First-principles data

zinc blende CdTe (F-43m) by hybrid DFT (HSE06) → theoretical energy gap 1.57 eV; vs measured: band gap 1.45 eV (298 K)